r2SCAN predicts that Y4MgCu3 (space group Pmmm) has a field gradient Vzz (Mg) of -0.58 ×10²¹ V/m², a field gradient's asymmetry (Mg) of 0.58, a quadrupole coupling size (Mg) of 2.81 MHz and a highest NQR line (Mg) of 0.797 MHz.
r2SCAN gives YPd6In (space group P4/mmm) a field gradient Vzz (Y) of -0.24 ×10²¹ V/m², a field gradient's asymmetry (Y) of 0.00, a field gradient Vzz (In) of -1.36 ×10²¹ V/m², a field gradient's asymmetry (In) of 0.00, a quadrupole coupling size (In) of 25.4 MHz and a highest NQR line (In) of 4.23 MHz.